Q: What does r²SCAN give for a (110)-oriented surface of half-Heusler MgCuSb?
A: The work function is 3.92 eV.

Task: estimate the GGA-PBE result for a (0001)-oriented surface of CsY2Te3 (cesium yttrium telluride) in P-3m1.
Answer: work function 1.51 eV

Task: estimate the r²SCAN result for a (010)-oriented surface of Ti2Ge3Se in Cmcm.
Answer: work function 5.12 eV

Q: What does r2SCAN+rVV10 give for a (0001)-oriented surface of alpha-Ta2C in P-3m1?
A: The work function is 5.04 eV.

Q: What does r2SCAN+rVV10 give for the (111) surface of Ce3B2C3 in Cmmm?
A: The work function is 2.74 eV.

Q: What does r²SCAN give for a (10-12)-oriented surface of Ti2AlN MAX phase?
A: The work function is 3.61 eV.

Q: What does GGA-PBE give for the (121) surface of CaCu2 in Imma?
A: The work function is 3.19 eV.

Task: estimate the r²SCAN result for a (001)-oriented surface of intermetallic Rb2Pt3Tl5 in Fmmm.
Answer: work function 1.25 eV